Compound & Space group & Case & Theory & Result \\
\hline
thorium silicide (Th$_3$Si$_2$) & P4/mbm & (100) biaxial strain, ε$_∥$ = +2%, ε$_⊥$ = 0 & SevenNet-l3i5 (machine-learned potential) & lowest optical phonon at the zone centre (negative if imaginary) 55.22 cm⁻¹ \\
AlW3 & Fm-3m & - & SevenNet-0 (machine-learned potential) & energy of formation -0.09 eV per atom \\